{"compound": "MgZnTe₂", "space_group": "P4̄m2, No. 115", "system": "Zn_Mg center, at the defect's most favorable μ limit", "method": "r²SCAN+rVV10 with HSE06 band edges", "formation energy with Fermi level in mid gap [eV]": -0.01}
{"compound": "ErCuS₂", "space_group": "Pnma, No. 62", "system": "V_Er center, at the defect's most favorable μ limit", "method": "r²SCAN with HSE06 band edges", "formation energy with Fermi level in mid gap [eV]": 0.94}
{"compound": "Y4Al2O9", "space_group": "P21/c", "system": "Mg on Al's site, site 4e at 0.09 0.68 0.38, in the growth that favours it most", "method": "r²SCAN with HSE06 band edges", "formation energy with Fermi level in mid gap [eV]": 0.34}
{"compound": "Ba₄Ga₂O₇", "space_group": "P2₁/c, No. 14", "system": "N_O center, 2a (0, 0, 0), allowed μ_i giving the lowest defect ΔH_f", "method": "r²SCAN with HSE06 band edges", "formation energy with Fermi level in mid gap [eV]": 1.49}
{"compound": "BaSn2O3", "space_group": "C2/c", "system": "interstitial O, in the growth that favours it most", "method": "r²SCAN with HSE06 band edges", "remark": "further charges may be stable", "formation energy with Fermi level in mid gap [eV]": 0.99}
{"compound": "CaY2O4", "space_group": "Cmcm", "system": "N on O's site, site 4a at 0 0 0, in the growth that favours it most", "method": "r²SCAN with HSE06 band edges", "formation energy with Fermi level in mid gap [eV]": 1.50}
{"compound": "CdBe₂Se₃", "space_group": "Fdd2, No. 43", "system": "Cd_Se center, 16b lattice site, (x, y, z) = (0.03, 0.42, 0.62), growth limit where this defect forms most easily", "method": "r²SCAN with HSE06 band edges", "formation energy with Fermi level in mid gap [eV]": 2.92}
{"compound": "B-Ta₂O₅", "space_group": "C2/c, No. 15", "system": "Fᵢ center, at the defect's most favorable μ limit", "method": "r²SCAN with HSE06 band edges", "formation energy with Fermi level in mid gap [eV]": 2.70}
{"compound": "Ca₃SiO", "space_group": "Pnma, No. 62", "system": "substitutional vanadium impurity at the Ca site, growth environment most conducive to this defect, lattice site 4c (-0.0, 0.25, 0.04)", "method": "r²SCAN with HSE06 band edges", "formation energy with Fermi level in mid gap [eV]": 1.96}
{"compound": "MgHg₃Se₄", "space_group": "P4̄3m, No. 215", "system": "Mg_Hg center, at the defect's most favorable μ limit", "method": "r²SCAN+rVV10 with HSE06 band edges", "formation energy with Fermi level in mid gap [eV]": -0.01}
{"compound": "anti-bixbyite Mg₃N₂", "system": "Mgᵢ center, at the defect's most favorable μ limit", "method": "r²SCAN with HSE06 band edges", "remark": "further charges may be stable", "formation energy with Fermi level in mid gap [eV]": 0.40}
{"compound": "MgCdSi₂P₄", "space_group": "I4̄, No. 82", "system": "Si_Mg center, at the defect's most favorable μ limit", "method": "r²SCAN with HSE06 band edges", "formation energy with Fermi level in mid gap [eV]": 1.02}
{"compound": "BiSiSe₃", "space_group": "R3̄, No. 148", "system": "F_Se center, at the defect's most favorable μ limit", "method": "r²SCAN+rVV10 with HSE06 band edges", "remark": "further charges may be stable", "formation energy with Fermi level in mid gap [eV]": 1.00}
{"compound": "CuMgVO₄", "space_group": "Cmcm, No. 63", "system": "Cu_Mg center, at the defect's most favorable μ limit", "method": "r²SCAN with HSE06 band edges", "formation energy with Fermi level in mid gap [eV]": 0.17}
{"compound": "vysotskite (PdS)", "space_group": "P4₂/m, No. 84", "system": "Liᵢ center, at the defect's most favorable μ limit", "method": "r²SCAN with HSE06 band edges", "formation energy with Fermi level in mid gap [eV]": 0.20}
{"compound": "RbTi₂Br₉", "space_group": "P2/c, No. 13", "system": "Al_Ti center, in equilibrium with the host's decomposition products", "method": "r²SCAN+rVV10 with HSE06 band edges", "remark": "further charges may be stable", "formation energy with Fermi level in mid gap [eV]": 1.54}